Simulation summary

AM05 gives orthorhombic AgCu5 [Cmmm, #65] a DOS near EF (about ±0.2 eV) of 0.302 states/eV per atom.
DFT (r2SCAN) predicts that SnGe [R-3m] (at 1 GPa) has a DOS near EF (about ±0.2 eV) of 0.134 states/eV per atom.
PBEsol+SOC predicts that tetragonal BaFe2Sb2 [I4/mmm, #139] (remark: not the ground state) has a DOS near EF (about ±0.2 eV) of 1.231 states/eV per atom, a maximum atom-resolved spin moment of 2.138 μB and a magnitude of the largest atomic orbital magnetic moment of 0.095 μB.
MS-PBEl gives MoPt [Pmma] a DOS near EF (about ±0.2 eV) of 0.657 states/eV per atom and an average Fermi velocity of 3.952 10⁵ m/s.